Calculations on a (001)-oriented film of ZrTiSn (~8 Å thick, indexed on the ordered crystal's axes, outermost Sn replaced by Pb) with r²SCAN yield a density of states within about 0.2 eV of the Fermi level of 1.328 states/eV per atom. Calculations on tetragonal MgPtGa3 in I4mm with GGA-PBEsol yield a density of states within about 0.2 eV of the Fermi level of 0.336 states/eV per atom, a shear modulus (Hill average) of 31.62 GPa, a Young's modulus (Hill average) of 84.52 GPa, an elastic constant C11 of 108.0 GPa, an elastic constant C12 of 78.16 GPa and an elastic constant C13 of 52.91 GPa. With rev-vdW-DF2, we obtain for the tetragonal TaNb2Si2 (101) surface in P4/mbm (slab thickness = 12.3 Å) a density of states within about 0.2 eV of the Fermi level of 0.620 states/eV per atom. Calculations on the (110) surface of Zr2RuZn in P4/mmm (4.6 Å film) with HISS yield a density of states within about 0.2 eV of the Fermi level of 0.907 states/eV per atom. With SG4, we obtain for tetragonal LaRhNiSnSb in P4/nmm (remark: doubtful) a density of states within about 0.2 eV of the Fermi level of 0.668 states/eV per atom. Calculations on a (100) film of HfTi2Al2 (about 7 Å thick (on the ordered crystal's own axes), with Mg for the outermost Al) with GGA-PBEsol (remark: doubtful) yield a density of states within about 0.2 eV of the Fermi level of 1.341 states/eV per atom. With r2SCAN+rVV10, we obtain for the orthorhombic Ti3MoCo2Si3 (010) surface in Amm2 (slab thickness = 16.1 Å) a density of states within about 0.2 eV of the Fermi level of 0.660 states/eV per atom. With r²SCAN, we obtain for the (101) surface of CaPb in P4/mmm (11.2 Å film) (remark: doubtful) a density of states within about 0.2 eV of the Fermi level of 0.526 states/eV per atom. Calculations on the tetragonal Sc2HfP2 (101) surface in P4/mbm (slab thickness = 12.7 Å) with optB88-vdW yield a density of states within about 0.2 eV of the Fermi level of 0.856 states/eV per atom. With rMS-RPBEl, we obtain for the tetragonal Ta2Ru3 (110) surface in I4/mmm (slab thickness = 4.5 Å) (remark: doubtful) a density of states within about 0.2 eV of the Fermi level of 0.829 states/eV per atom. Calculations on monoclinic Ru2O5 in C2/m with r²SCAN yield a density of states within about 0.2 eV of the Fermi level of 0.353 states/eV per atom. Calculations on the monoclinic TaPt5 (110) surface in C2/m (slab thickness = 14.1 Å) with r²SCAN yield a density of states within about 0.2 eV of the Fermi level of 0.606 states/eV per atom.